hydrogen-passivated Si(100)-2×1 surface with one H bonded to each dimer Si atom, reaction Si-H* + GaMe3 → Si-Me* + GaHMe2 (ligand's swap with surface hydrogen), lateral cell size 1.18 nm² by transition-state theory on rev-vdW-DF2//r²SCAN+rVV10 (remark: not checked against measurements) => common logarithm of the rate coefficient in s⁻¹ for reaction from the adsorbed state at T = 300 °C 1.7, common logarithm of the rate coefficient in s⁻¹ for reaction from the adsorbed state at T = 400 °C 3.1
the reaction CH3CH2OH* → CH3CH2O* + H* on Mo(110) precovered with 5.3 I per nm², 1.12 nm² cell by r²SCAN+rVV10//rev-vdW-DF2 (remark: not checked against measurements; the layer rearranges into a higher form than its reference, and a lower one may exist) => ΔE_r (each adsorbed species calculated separately) -1.09 eV
monoclinic gallium sesquioxide, substitutional Be on the Ga site (Be(Ga)), charge 0, spin 1/2, on the Ga site with 4 O at a mean 1.84 Å, about Cs symmetry, nucleus: Ga with 4 O at 1.82 to 1.86 Å, 3.24 Å from the atom with the most spin by DD-PBE0 on HSE06 geometries => C_Q(⁶⁹Ga) -16.1 MHz, Voronoi spin population of the atom -0.001 electrons
In_n cluster (n = 2) on silylated α-cristobalite SiO2(101) (OSiMe3 coverage 2.4 nm⁻², OH coverage 2.4 nm⁻²), lowest-lying isomer found, unreacted with the support by HSE06+D3(BJ)//r²SCAN+rVV10 (remark: the same calculation in r2SCAN+rVV10 missed its lab check; may include a change of the surface itself; an atom lies within the surface; the flat form isn't level) => binding energy per atom relative to free atoms (positive = bound) 1.13 eV